Calculated properties

| formula | system | theory | remark | total electron-impact ionization cross section at 200 eV [Å²] | total electron-impact ionization cross section at 500 eV [Å²] | total electron-impact ionization cross section at 1000 eV [Å²] |
|---|---|---|---|---|---|---|
| gaseous NbF4(OiPr) | name: tetrafluoro(isopropoxo)niobium | binary-encounter-Bethe (BEB) theory on G0W0 levels//ωB97X-D3(BJ) | not checked against measurements | 15.7 | 9.93 | 6.21 |
| gaseous NbF5(NCMe) | name: (acetonitrile)pentafluoroniobium | binary-encounter-Bethe (BEB) theory on Hartree-Fock orbitals with an ωB97M-V threshold | not checked against measurements; its ionization threshold is unsure | 11.9 | 7.78 | 4.94 |
| gaseous PtF4 | name: platinum tetrafluoride | binary-encounter-Bethe (BEB) theory on G0W0 levels//ωB97X-D3(BJ) | not checked against measurements | 8.92 | 5.91 | 3.76 |
| gaseous MnF4 | name: manganese tetrafluoride | binary-encounter-Bethe (BEB) theory on G0W0 levels//ωB97X-D3(BJ) | not checked against measurements | 7.45 | 5.10 | 3.30 |